- BaLaFeO4 in I4mm: PBEsol+SOC largest orbital moment on one atom, in size 0.072 μB
- Mg2CaTe3 in No. 71: PET-OMAD-S (machine-learned potential) shear modulus (Hill average) 27.46 GPa, Young's modulus (Hill average) 68.23 GPa, Poisson's ratio (Hill average) 0.242, longitudinal speed of sound in a polycrystal 4.127 km/s, transverse speed of sound in a polycrystal 2.407 km/s, elastic Debye temperature 263.2 K
- Al4Pt2Ru in No. 166, +2% [0001] uniaxial strain: v2-sregTM density of states within about 0.2 eV of the Fermi level 0.257 states/eV per atom
- Al3Ag4 in No. 71, biaxially strained by -2% in the (001) plane: DFT-HSE06 density of states within about 0.2 eV of the Fermi level 0.215 states/eV per atom, energy relative to the unstrained cell 5.896 meV/atom, mean in-plane stress, positive in tension -3.001 GPa
- ZnMnCl2 in No. 12, lattice parameters set to MnHgCl2 values: DFT-HSE06 (remark: doubtful: it relaxed to a cell whose proportions differ from the given one's by over 8%) net moment 0.0 μB/atom
- half-Heusler PtTiGe in No. 216, P = 3 GPa: DFT-HSE06 computed band gap 1.7 eV
- Ru2TiMg in No. 123: DFT-PBEsol density of states within about 0.2 eV of the Fermi level 0.946 states/eV per atom, mean Fermi velocity 3.821 10⁵ m/s, shear modulus (Hill average) 77.48 GPa, Young's modulus (Hill average) 200.8 GPa, elastic constant C11 294.3 GPa, elastic constant C12 122.9 GPa
- CuMoTiHf in No. 99: PET-OMat-S (machine-learned potential) shear modulus (Hill average) 39.16 GPa, Young's modulus (Hill average) 107.1 GPa, elastic constant C11 202.8 GPa, elastic constant C12 118.4 GPa, elastic constant C13 96.99 GPa, elastic constant C33 186.9 GPa
- AlGa2PTe3 in No. 8: DFT-PBEsol shear modulus (Hill average) 26.45 GPa, Young's modulus (Hill average) 66.36 GPa, Poisson's ratio (Hill average) 0.254, longitudinal speed of sound in a polycrystal 3.975 km/s, transverse speed of sound in a polycrystal 2.281 km/s, elastic Debye temperature 251.2 K
- Sc2RhPd in Fm-3m: PET-MAD-S 1.6 (machine-learned potential) (remark: without LO-TO splitting) top optical phonon 252 cm-1
- MoTaAs2 in No. 44, (100)-plane biaxial strain: +2%, cell clamped out of plane: DFT-PBEsol phonon-limited resistivity at 300 K 29 μΩ cm
- Sn2Sc6SiTe3 in No. 12: rev-vdW-DF2 (remark: doubtful: it includes the strain energy of another functional's geometry) energy of formation -0.9 eV/atom
- rock-salt InSe in Fm-3m: PET-MAD-S 1.6 (machine-learned potential) volume 25 Å³/atom
- ordered Na0.5Li0.5BeSb in No. 164: DFT-PBEsol hole mass (harmonic mean over directions) 0.298 m_e, shear modulus (Hill average) 24.55 GPa, Young's modulus (Hill average) 60.74 GPa, elastic constant C11 122.5 GPa, elastic constant C12 23.46 GPa
- Hf2Sn in I4/mmm: mBEEF volume 21 Å³/atom
- Bi3AuO6 in No. 10: DSH computed smallest direct gap 3.011 eV